orthorhombic Sb$_2$Se$_3$ (Pnma), Mo in an interstitial position (Mo$_{i}$), growth conditions chosen to minimise the dopant's formation energy, Mo chemical potential -1.3 eV referenced to the element / r2SCAN+rVV10 with HSE06 band edges (remark: a lower state may be missing; not checked against measurements) / formation energy with Fermi level at valence band top (charge +5) -0.65 eV / formation energy with Fermi level at valence band top (charge +4) -0.35 eV / formation energy with Fermi level at valence band top (charge +3) -0.02 eV / formation energy with Fermi level at valence band top (charge +2) 1.11 eV / formation energy with Fermi level at valence band top (charge +1) 2.26 eV / formation energy with Fermi level at valence band top (charge 0) 3.08 eV
MgSe$_4$Zn$_3$ (P$\bar{4}$3m), Pt-on-Mg substitution (Pt$_{Mg}$), ordered alloy, under the most favorable growth conditions for the defect, Δμ_Pt = -0.21 eV and Δμ_Mg = -2.36 eV relative to the elemental phases / r2SCAN with HSE06 band edges (remark: the defect may not keep this charge in a larger cell; an unsure finite-size correction; not checked against measurements) / formation energy with Fermi level at valence band top (charge +3) 1.38 eV
orthorhombic F$_3$Y, C-on-Y substitution (C$_{Y}$), atoms exchanged with reservoirs of the pure elements / hybrid DFT (HSE06) (remark: a hybrid suits this metal reservoir poorly; not checked against measurements) / formation energy with Fermi level at valence band top (charge -4) 42.07 eV
GaInO$_4$Zn (R3m), Ir-on-Zn substitution (Ir$_{Zn}$), atoms exchanged with reservoirs of the pure elements / hybrid DFT (HSE06) (remark: a hybrid suits this metal reservoir poorly; not checked against measurements) / formation energy with Fermi level at valence band top (charge +2) -0.02 eV
orthorhombic N$_5$Ta$_3$, Ca-on-Ta substitution (Ca$_{Ta}$), Wyckoff position 4c, coordinated by 6 N at 2.08 Å on average, μ_Ca = -2.25 eV and μ_Ta = -1.68 eV referenced to the elemental phases / r2SCAN with HSE06 band edges (remark: a lower state may be missing; not checked against measurements) / formation energy with Fermi level at valence band top (charge -3) 7.55 eV / formation energy with Fermi level in mid gap 4.14 eV
sphalerite (SZn), C in an interstitial position (C$_{i}$), growth conditions chosen to minimise the dopant's formation energy, C chemical potential 0 eV referenced to the element / r2SCAN with HSE06 band edges (remark: a lower state may be missing; an unsure finite-size correction; not checked against measurements) / formation energy with Fermi level at valence band top (charge +3) 3.16 eV
GaAlSb2 (P-4m2), B on Sb's site, an ordered alloy, in the growth that favours it most, with chemical potentials relative to the elements of -0.07 eV for B and -0.41 eV for Sb / r2SCAN+rVV10 with HSE06 band edges (remark: not checked against measurements) / formation energy with Fermi level at valence band top (charge -2) 2.92 eV / formation energy with Fermi level in mid gap 1.83 eV
luzonite AlAs$_4$Ga$_3$, Na-on-Al substitution (Na$_{Al}$), ordered alloy, under the most favorable growth conditions for the defect, Δμ_Na = -0.85 eV and Δμ_Al = -1.07 eV relative to the elemental phases / r2SCAN with HSE06 band edges (remark: not checked against measurements) / formation energy with Fermi level at valence band top (charge 0) 2.77 eV / formation energy with Fermi level at valence band top (charge -2) 3.84 eV
AlAs$_8$Ga$_7$ (F$\bar{4}$3m), Na-on-Al substitution (Na$_{Al}$), ordered alloy, under the most favorable growth conditions for the defect, Δμ_Na = -0.85 eV and Δμ_Al = -1.07 eV relative to the elemental phases / r2SCAN with HSE06 band edges (remark: not checked against measurements) / formation energy with Fermi level at valence band top (charge 0) 3.01 eV / formation energy with Fermi level at valence band top (charge -1) 3.30 eV / formation energy with Fermi level at valence band top (charge -2) 3.77 eV / formation energy with Fermi level in mid gap 2.28 eV
ferroelectric LiNbO$_3$, Re-on-Li substitution (Re$_{Li}$), atoms exchanged with reservoirs of the pure elements / hybrid DFT (HSE06) (remark: an unsure finite-size correction; a hybrid suits this metal reservoir poorly; not checked against measurements) / formation energy with Fermi level at valence band top (charge +6) -13.50 eV
1T-HfS2 (P-3m1), Pd on Hf's site, with the pure elements as reservoirs / hybrid DFT (HSE06) (remark: a lower state may be missing; a hybrid suits this metal reservoir poorly; not checked against measurements) / formation energy with Fermi level at valence band top (charge -1) 6.42 eV / formation energy with Fermi level at valence band top (charge -2) 7.96 eV
YAG (Al$_5$O$_{12}$Y$_3$), Ir-on-Al substitution (Ir$_{Al}$), Wyckoff 16a site with 6 O neighbours, mean distance 1.92 Å, chemical potentials set to the elemental phases / hybrid DFT (HSE06) (remark: a hybrid suits this metal reservoir poorly; not checked against measurements) / formation energy with Fermi level at valence band top (charge -1) 12.61 eV / formation energy with Fermi level at valence band top (charge -2) 18.45 eV / formation energy with Fermi level at valence band top (charge -4) 30.18 eV
CaF$_2$ (Fm$\bar{3}$m), Pb-on-Ca substitution (Pb$_{Ca}$), dopant-favourable growth limit, (Δμ_Pb, Δμ_Ca) = (0, -5.04) eV with respect to the elements / r2SCAN with HSE06 band edges (remark: not checked against measurements) / formation energy with Fermi level at valence band top (charge +2) -4.93 eV / formation energy with Fermi level at valence band top (charge +1) -2.37 eV / formation energy with Fermi level at valence band top (charge 0) 0.31 eV / formation energy with Fermi level at valence band top (charge -1) 8.97 eV / formation energy with Fermi level at valence band top (charge -2) 17.12 eV / formation energy with Fermi level in mid gap 0.31 eV
monoclinic As$_2$Se$_3$, Ar in an interstitial position (Ar$_{i}$), growth conditions chosen to minimise the dopant's formation energy, Ar chemical potential 0 eV referenced to the element / r2SCAN+rVV10 with HSE06 band edges (remark: a lower state may be missing; not converged with the cell's size; not checked against measurements) / formation energy with Fermi level at valence band top (charge +1) 1.60 eV / formation energy with Fermi level at valence band top (charge 0) 1.78 eV / formation energy with Fermi level at valence band top (charge -1) 3.62 eV / formation energy with Fermi level at valence band top (charge -2) 4.97 eV / formation energy with Fermi level in mid gap 1.78 eV
Al$_2$AsSb (P$\bar{4}$m2), S-on-Sb substitution (S$_{Sb}$), ordered alloy, under the most favorable growth conditions for the defect, Δμ_S = -2.1 eV and Δμ_Sb = -0.48 eV relative to the elemental phases / r2SCAN+rVV10 with HSE06 band edges (remark: not checked against measurements) / formation energy with Fermi level at valence band top (charge +1) -0.25 eV / formation energy with Fermi level at valence band top (charge -1) 2.56 eV / formation energy with Fermi level in mid gap 0.42 eV
cubic La$_2$O$_3$, P in an interstitial position (P$_{i}$), growth conditions chosen to minimise the dopant's formation energy, P chemical potential -0.62 eV referenced to the element / r2SCAN with HSE06 band edges (remark: a lower state may be missing; not checked against measurements) / formation energy with Fermi level at valence band top (charge -3) 13.41 eV / formation energy with Fermi level in mid gap 1.05 eV
AlAs$_4$In$_3$ (P$\bar{4}$3m), Mn-on-In substitution (Mn$_{In}$), ordered alloy, under the most favorable growth conditions for the defect, Δμ_Mn = -1.04 eV and Δμ_In = -0.72 eV relative to the elemental phases / r2SCAN+rVV10 with HSE06 band edges (remark: the defect may not keep this charge in a larger cell; not checked against measurements) / formation energy with Fermi level at valence band top (charge +2) 1.84 eV
monoclinic HfO$_2$, Ag in an interstitial position (Ag$_{i}$), atoms exchanged with reservoirs of the pure elements / hybrid DFT (HSE06) (remark: a lower state may be missing; not checked against measurements) / formation energy with Fermi level at valence band top (charge +2) 0.20 eV
Zn4SeS3 (P-43m), Re on Zn's site, an ordered alloy, with the pure elements as reservoirs / hybrid DFT (HSE06) (remark: a hybrid suits this metal reservoir poorly; not checked against measurements) / formation energy with Fermi level at valence band top (charge -1) 7.49 eV
Ge$_4$S$_3$Se (P$\bar{1}$), Mo in an interstitial position (Mo$_{i}$), alloy with ordered site occupancies, growth conditions best suited to forming the defect, μ_Mo − μ_Mo(elemental) = -1.78 eV / r2SCAN+rVV10 with HSE06 band edges (remark: a lower state may be missing; the defect may not keep this charge in a larger cell; an unsure finite-size correction; not checked against measurements) / formation energy with Fermi level at valence band top (charge +5) 2.84 eV
rock-salt PbSe (Fm-3m), Au on Pb's site, in the growth that favours it most, with chemical potentials relative to the elements of 0 eV for Au and -1.16 eV for Pb / r2SCAN+rVV10 with HSE06 band edges + a hydrogenic model with r2SCAN's band mass (remark: not checked against measurements) / formation energy with Fermi level at valence band top (charge 0) 1.00 eV
2H-MoSe$_2$ (P6$_3$/mmc), Cu-on-Mo substitution (Cu$_{Mo}$), dopant-favourable growth limit, (Δμ_Cu, Δμ_Mo) = (-0.31, -2.13) eV with respect to the elements / r2SCAN+rVV10 with HSE06 band edges (remark: the defect may not keep this charge in a larger cell; an unsure finite-size correction; not checked against measurements) / formation energy with Fermi level at valence band top (charge -4) 8.12 eV
Al$_3$As$_4$In (P$\bar{4}$3m), C-on-In substitution (C$_{In}$), ordered alloy, under the most favorable growth conditions for the defect, Δμ_C = 0 eV and Δμ_In = -0.78 eV relative to the elemental phases / r2SCAN with HSE06 band edges (remark: not checked against measurements) / formation energy with Fermi level at valence band top (charge +1) 3.15 eV / formation energy with Fermi level at valence band top (charge 0) 4.45 eV / formation energy with Fermi level at valence band top (charge -1) 6.12 eV / formation energy with Fermi level in mid gap 4.23 eV
Al$_3$N$_4$Y (Cm), Li-on-Y substitution (Li$_{Y}$), ordered alloy, under the most favorable growth conditions for the defect, Δμ_Li = -0.56 eV and Δμ_Y = -2.89 eV relative to the elemental phases / r2SCAN with HSE06 band edges (remark: the host itself is unstable; the chemical potentials are unsure; not converged with the cell's size; not checked against measurements) / formation energy with Fermi level at valence band top (charge +2) -0.89 eV / formation energy with Fermi level at valence band top (charge +1) -0.43 eV / formation energy with Fermi level at valence band top (charge 0) 0.75 eV / formation energy with Fermi level at valence band top (charge -1) 2.61 eV / formation energy with Fermi level at valence band top (charge -2) 4.74 eV / formation energy with Fermi level in mid gap 0.75 eV